* ThCr2Si2-type LaIr2Si2: r2SCAN meta-GGA formation energy -1.12 eV per atom
* PbCd2I6 in R-3: r2SCAN+rVV10 density 5.78 g/cm³, energy above competing phases 9 meV/atom, cohesive energy 2.32 eV/atom
* Lu3AlO6 in R-3, Na at an interstitial site: r2SCAN, against HSE06's band edges defect's donor level, below the conduction-band bottom 0.55 eV, defect's deepest level, from the nearer band edge 0.55 eV
* rhombohedral K2Sn2O3 in R-3m: DD-RSH-CAM with spin-orbit coupling calculated excess of the least direct gap over the band gap by DD-RSH-CAM 0.00 eV
* ilmenite-type LiNbO3 in R-3, interstitial O: the study of a defect in HSE06 (with r2SCAN's lattice and size correction) defect's donor level by HSE06, below the conduction-band bottom 4.03 eV, defect's acceptor level by HSE06, above the valence-band top 3.11 eV, defect's deepest level by HSE06, from the nearer band edge 2.50 eV
* cubic SrSnO3 in Pm-3m: r2SCAN meta-GGA bulk modulus 167 GPa
* GdCo3Ga2(10-11) slab in P6/mmm: r2SCAN meta-GGA surface energy 1.75 J/m²
* TaRuPd2 in I4/mmm: r2SCAN meta-GGA calculated band gap 0.00 eV